First-principles data

ωB97M-V//r2SCAN+rVV10 predicts that a neutral As atom on P's site in mixed-dimer (2×4) reconstruction of clean GaP(001) (2.36 nm² surface cell) (remark: r2SCAN+rVV10 missed its lab check) has an E<sub>seg</sub>(L7→L1), negative for favourable segregation of -0.31 eV, a segregation energy from the seventh atomic layer to the third atomic layer (negative if favourable) of -0.15 eV and a layer-7-to-layer-5 segregation energy, negative if favourable of -0.06 eV.